Computed values

| formula | case | functional | remark | CTL (+2/+1) relative to the o-Hf₀.₅Zr₀.₅O₂ VBM [eV] |
|---|---|---|---|---|
| O vacancy with added 2 F near the interface of orthorhombic Hf0.5Zr0.5O2(100) on amorphous SiO2 | in orthorhombic Hf₀.₅Zr₀.₅O₂, 0.3 Å from interface 1 | TASK | one site in one model; one charge is only metastable; the defect moves or rebonds away from this site; the same calculation in HSE06 missed its lab check | -0.32 |